DFT results

crystal; symmetry; system; experimental value; method; remark; result
Au; Fm-3m; -; plasma energy = 9.01 eV (unscreened Drude value); DFT-r2SCAN; -; "N(E) within ~0.2 eV of E_F 0.270 states/eV per atom; Fermi-surface average of v_F 14.26 10⁵ m/s; isotropically averaged Drude plasma energy 9.135 eV; bulk resistivity × MFP, directional mean 8.518 10⁻¹⁶ Ω m²"
CuAu3; Cmmm, no. 65; -; -; DFT-PBEsol; -; "N(E) within ~0.2 eV of E_F 0.297 states/eV per atom; Fermi-surface average of v_F 10.73 10⁵ m/s; isotropically averaged Drude plasma energy 8.268 eV; bulk resistivity × MFP, directional mean 8.782 10⁻¹⁶ Ω m²"
AlGa2Ge; P4/mmm; -; -; MS-B86bl; -; N(E) within ~0.2 eV of E_F 0.383 states/eV per atom
IrCu2Ti; Fm-3m, no. 225; -; -; SCAN; -; "N(E) within ~0.2 eV of E_F 1.221 states/eV per atom; Fermi-surface average of v_F 2.652 10⁵ m/s"
B19 PtTi; Pmma, no. 51; -; -; BLYP; -; "N(E) within ~0.2 eV of E_F 1.118 states/eV per atom; Fermi-surface average of v_F 3.137 10⁵ m/s"
WMoTi4C4; Pm, no. 6; -0.75% biaxial strain in the (001) plane; -; DFT-PBEsol; -; "N(E) within ~0.2 eV of E_F 0.348 states/eV per atom; strain energy per atom 1.901 meV/atom; mean in-plane normal stress in the tension-positive convention -3.743 GPa"
AuPt7; Fm-3m, no. 225; -; -; WC; -; N(E) within ~0.2 eV of E_F 1.450 states/eV per atom
Pt2Hf; Cmcm, no. 63; on the lattice of TaPt2; -; DFT-HSE06; -; N(E) within ~0.2 eV of E_F 0.472 states/eV per atom
CuPdIn; C2/m; -; -; SG4; -; N(E) within ~0.2 eV of E_F 0.394 states/eV per atom
CoLaGe3; I4mm, no. 107; -; -; WC; -; N(E) within ~0.2 eV of E_F 0.386 states/eV per atom
Ta6Nb; R-3; -; -; DFT-PBEsol; -; "N(E) within ~0.2 eV of E_F 1.344 states/eV per atom; G_H 63.91 GPa; Hill-averaged Young's modulus 173.6 GPa; elastic stiffness c11 294.8 GPa; elastic stiffness c12 163.8 GPa; elastic stiffness c13 158.2 GPa"
EuB2; I4/mmm, no. 139; on the lattice of EuC2; -; DFT-r2SCAN; -; "N(E) within ~0.2 eV of E_F 0.911 states/eV per atom; Fermi-surface average of v_F 3.122 10⁵ m/s; spin polarization P close to the Fermi level 46.08 %; largest single-site spin moment (m_max) 6.411 Bohr magnetons"
Ru2YP2; I4/mmm, no. 139; -; -; r2SCAN+SOC; -; N(E) within ~0.2 eV of E_F 0.359 states/eV per atom
Au2Y3Si; P4/mmm, no. 123; on the lattice of Y3Au2Ga; -; DFT-PBEsol; -; "N(E) within ~0.2 eV of E_F 0.723 states/eV per atom; isotropically averaged Drude plasma energy 4.074 eV; ω_p (basal plane) 4.332 eV; intraband plasma frequency ω_p (E ∥ c) 3.502 eV; bulk resistivity × MFP, directional mean 15.46 10⁻¹⁶ Ω m²; basal-plane ρλ 13.47 10⁻¹⁶ Ω m²"
SbTe3; P4/mmm, no. 123; -; -; DFT-r2SCAN; doubtful; "N(E) within ~0.2 eV of E_F 0.525 states/eV per atom; Fermi-surface average of v_F 12.29 10⁵ m/s"
Al2CuNiPt2Ti2; P-4m2, no. 115; -; -; MS-PBEl; -; N(E) within ~0.2 eV of E_F 0.609 states/eV per atom